{"compound": "c-boron nitride", "system": "C-for-B substitution adjacent to a Mg-for-B substitution, charge +1, spin 1/2, about Cs symmetry, nucleus: B with 4 N at 1.53 to 1.57 Å, 1.53 Å from the atom with the most spin, mean of 2 alike", "method": "HSE06", "remark": "in a test radical the isotropic part was over 25% off the all-electron value", "principal ¹¹B hyperfine value (smallest in size) [MHz]": -14.9, "principal ¹¹B hyperfine value (middle in size) [MHz]": -18.5, "principal ¹¹B hyperfine value (largest in size) [MHz]": -21.3, "core-polarization part of the isotropic ¹¹B hyperfine coupling [MHz]": 0.89}